Computed values

Within r2SCAN on HSE06 geometries, a zinc–fluorine defect pair (Zn_Sn–F_O) in cassiterite (SnO2) (charge 0, spin 1/2, about Cs symmetry, nucleus: Sn with 6 O at 2.06 to 2.07 Å, 4.81 Å from the atom with the most spin, mean of 2 alike) is found to have a net spin on the atom (in its Voronoi cell) of 0.000 electrons.

Within rev-vdW-DF2, the band of the Hf-Cl stretch of Cl bonded to Hf and W (mixed with the W-O stretch of O bonded to Hf and two W; one mode per cell) at the reacting site after the step HfCl4 → HfCl3* + Cl* on W(110) bearing 0.5 ML O at threefold hollow sites in a (2×1) arrangement (1.1 nm² per periodic cell) (remark: the product may have lower forms) is found to have a mean length of the stretching bonds of 2.446 Å.

Within r²SCAN, 30° Shockley partial dislocation with an O interstitial in C in Fd-3m (Burgers vector 1/6⟨112⟩, line along ⟨110⟩, glide plane (111), core structure: glide set, with its core atoms paired along the line, one defect per 10.1 Å of line) is found to have a distance from O to its nearest atom (at the core, charge 0) of 1.32 Å, a Löwdin charge of O (at the core, charge 0) of -0.31 e, a distance of its best site from the core's centre (charge 0) of 1.1 Å and an excess Voronoi volume of its best site in the clean core (charge 0) of 7.1 %.

Within CCSD(T)//ωB97X-D3(BJ), the electron-induced heterolytic cleavage ZrF4(CO) → ZrF3(CO)⁺ + F⁻ in the gas phase (remark: not checked against measurements) is found to have a thermochemical threshold energy at 0 K of 10.33 eV.